Simulation summary

At the r2SCAN+rVV10 level, a free-standing (100) film of 8 cation layers cut from rock salt (Fm-3m) MgO (2×2 cell, with 2 H2O taken up on each face per 35 Å² cell) (remark: not checked against measurements; sensitive to the arrangement of H; the k-mesh can miss a band edge) shows an ionisation energy I (mean of top and bottom faces) of 5.67 eV, an average electron affinity (EA) of the top and bottom surfaces of 1.44 eV and a theoretical E_g (counting any surface states) of 4.22 eV.
At the r2SCAN level, an O atom (bonded to 2 In, 1 Ga and 1 Zn; 2.78 Å from the defect) at interstitial H (charge -1; as H on metal; nearest metals In at 1.9 Å, In at 2.1 Å, Ga at 2.2 Å, Zn at 3.0 Å and Zn at 3.1 Å) in a-InGaZnO (In:Ga:Zn = 5:1:3) (remark: such values missed their lab check; a learned potential made the glass; usually not the lowest form at this charge) shows a ¹⁷O quadrupole coupling constant (C_Q) of 2.34 MHz and an asymmetry η_Q of the quadrupole coupling tensor of 0.10.
According to PBE0-D3(BJ)//ωB97X-D3(BJ), gaseous Ga(allyl)Me2 (name: (allyl)dimethylgallium) (remark: not checked against measurements) has an ionisation energy (vertical) of 8.25 eV, an ionization energy (adiabatic) of 7.41 eV, an adiabatic electron affinity (AEA) of 0.15 eV and a first VDE of the corresponding monoanion of 0.87 eV.
At the RPBE at r2SCAN's lattice level, a P-for-Si substitution next to a Ge-for-Si substitution in beta-silicon nitride (charge +1, C1 symmetry, atom: the defect's P, with 4 N as neighbours) shows a highest local vibrational mode (LVM) frequency with only this atom allowed to move of 643 cm⁻¹.
According to harmonic transition-state theory on rev-vdW-DF2, the reaction Hf(N(CH3)2)N* → Hf(N(CH3)2)* + N* on Hf/N-terminated HfN(100) (remark: this method missed its lab check on barriers; the program warned about an electronic state; the saddle has no imaginary mode on a rigid slab) has a log10 k_fwd (s⁻¹) at 200 °C of -16.3, a log10 k_fwd (s⁻¹) at 300 °C of -11.0, a log10 k_fwd (s⁻¹) at 400 °C of -7.3 and a 300 °C reverse rate constant per site at unit coverages, log10(k/s⁻¹) of 13.1.
According to r2SCAN+rVV10, one NO molecule in non-crystalline SiCN hydrogenated to 39 at.% H (cell formula Si₃₆N₂₂C₂₈H₅₄) (lowest-energy interstitial site of one cell, centre 2.76 Å from the nearest pristine host atom, shortest contact with the host N···H 2.49 Å, static configuration) (remark: the glass is a bond-switching model; the search can miss sites where the gas takes an electron or reacts) has a highest harmonic frequency of the guest (host atoms fixed) of 1890 cm⁻¹, an ω_harm of the guest (2nd highest mode, fixed host) of 230 cm⁻¹, a guest harm. vib. freq. (3rd highest, glass fixed) of 110 cm⁻¹, a harmonic wavenumber ν̃ of the 4th highest guest mode in a rigid glass matrix of 80 cm⁻¹, a harmonic wavenumber ν̃ of the 5th highest guest mode in a rigid glass matrix of 60 cm⁻¹ and a harmonic wavenumber ν̃ of the 6th highest guest mode in a rigid glass matrix of 50 cm⁻¹.
According to PW6B95-D3(BJ)//ωB97X-D3(BJ), an intermediate of the gas-phase ligand exchange Rh(acac)(cod) + Al(CH3)3 → Rh(CH3)(cod) + Al(acac)(CH3)2 (singlet, with both the old and the new bonds; acac: acetylacetonate, cod: 1,5-cyclooctadiene) (remark: not checked against measurements) has an enthalpy relative to the separated reactants at 298 K of -88.3 kJ mol⁻¹.
At the r2SCAN+rVV10 level, Al₀.₇₅Sc₀.₂₅N, layered hexagonal, buckling suppressed by constraint, B dopant on 8.33% of cation sites (Al₃₂Sc₁₂B₄N₄₈ SQS supercell, one configuration, coherent with wurtzite (0001) at +3% biaxial strain) shows an effective number of nearest neighbors of N of 3.5 and an average bond length of N of 1.875 Å.
At the HSE06 on r2SCAN geometries level, an O atom (bonded to 1 In, 1 Ga and 2 Zn at 1.85 to 2.23 Å) in amorphous InGaZnO₄ (defect-free, melt-quenched sample 4) (remark: such values missed their lab check; a learned potential made the glass) shows a ¹⁷O quadrupole coupling constant (C_Q) of 2.35 MHz.
According to RPBE//rev-vdW-DF2, the reaction CH2CHCHCH* → CH2CHCHC* + H* on Rh(111) (remark: not checked against measurements) has a surface reaction energy ΔE, each adsorbate in its own cell of -0.13 eV.
At the HSE06 on r2SCAN geometries level, an O atom (bonded to 1 In, 2 Ga and 1 Zn at 1.84 to 2.41 Å) in amorphous In-Ga-Zn oxide (In:Ga:Zn = 1:3:2) (defect-free, quenched sample 2) (remark: such values missed their lab check; a learned potential made the glass) shows a ¹⁷O quadrupole coupling constant (C_Q) of 4.31 MHz.
According to PBEsol on r2SCAN geometries, one Ca interstitial in carbon-doped oxide (SiCOH) with a methyl-to-Si ratio of 1/3 (q = +2, cell-to-cell mean) (remark: not checked against measurements; the glass is a bond-switching model) has a barrier to diffuse 10 Å from its lowest-energy site of 1.23 eV.